HCOOH on unpassivated GaN(10-10), intact molecule, surface coverage 1.01 nm^-2 by r2SCAN+rVV10 (remark: at best metastable, as a reacted form is lower in r2SCAN+rVV10) → shortest O-Ga bond length between adsorbate and surface 1.85 angstrom, shortest C-N bond length between adsorbate and surface 1.51 angstrom, shortest hydrogen bond donated by the adsorbate's O-H group, H···N distance 2.17 angstrom, largest Δd(C-O) on adsorption 0.198 angstrom, largest Δd(O-H) on adsorption 0.006 angstrom, largest Δd(C-H) on adsorption 0.001 angstrom